Computed values

We ran r2SCAN on orthorhombic La2FeC [Immm] and found that its mass per unit volume is 5.54 g/cm3, its energy above the convex hull of competing phases is 10 meV/atom, its E_coh is 5.19 eV atom⁻¹ and its DOS at the Fermi level is 0.55 per eV per atom.

When monoclinic BaSiO3 [P2_1/c] is calculated with r²SCAN+rVV10, the mass per unit volume is 4.66 g/cm3, the energy above the convex hull of competing phases is 12 meV/atom and the E_coh is 6.39 eV atom⁻¹. Experiment gives BaSiO3 (monoclinic) a density of 4.4 g/cm³.

We ran r2SCAN on GaAlTe2 [P-6m2] and found that its mass per unit volume is 4.52 g/cm3, its energy above the convex hull of competing phases is 16 meV/atom and its E_coh is 3.20 eV atom⁻¹.

When rhombohedral Pd3Ag5 [R-3m] is calculated with r2SCAN, the mass per unit volume is 10.97 g/cm3, the energy above the convex hull of competing phases is 5 meV/atom, the E_coh is 3.40 eV atom⁻¹ and the DOS at the Fermi level is 0.33 per eV per atom.

We ran r²SCAN+rVV10 on trigonal YCuTe2 [P3m1] and found that its mass per unit volume is 6.10 g/cm3 and its E_coh is 4.42 eV atom⁻¹.

We ran r²SCAN+D4 on monoclinic Sb2Te3 [C2/m] and found that its mass per unit volume is 6.15 g/cm3 and its energy above the convex hull of competing phases is 35 meV/atom. As measured, Sb2Te3 (R-3m) has a density of 6.52 g/cm³.

We ran r2SCAN on tetragonal BaAuZn2Ge [I4mm] and found that its mass per unit volume is 8.10 g/cm3, its energy above the convex hull of competing phases is 6 meV/atom, its E_coh is 2.97 eV atom⁻¹ and its DOS at the Fermi level is 0.33 per eV per atom.

When tetragonal Hf5MnRu4 [P4/mmm] is calculated with r2SCAN, the mass per unit volume is 13.53 g/cm3, the energy above the convex hull of competing phases is 28 meV/atom, the E_coh is 6.71 eV atom⁻¹ and the DOS at the Fermi level is 0.31 per eV per atom.

We ran r²SCAN+rVV10 on HgPt2S3 [R-3m] and found that its mass per unit volume is 8.30 g/cm3, its energy above the convex hull of competing phases is 60 meV/atom and its E_coh is 4.09 eV atom⁻¹.

We ran r²SCAN+rVV10 on monoclinic Cu2HgSiTe2Se2 [C2] and found that its mass per unit volume is 6.44 g/cm3, its energy above the convex hull of competing phases is 31 meV/atom and its E_coh is 3.25 eV atom⁻¹.

When YIn2Te4 [R-3m] is calculated with r2SCAN, the mass per unit volume is 5.34 g/cm3, the energy above the convex hull of competing phases is 92 meV/atom, the E_coh is 3.39 eV atom⁻¹ and the DOS at the Fermi level is 0.52 per eV per atom.

When Rb3As [P63/mmc] is calculated with optB86b-vdW, the mass per unit volume is 3.28 g/cm3, the energy above the convex hull of competing phases is -60 meV/atom and the DOS at the Fermi level is 0.06 per eV per atom.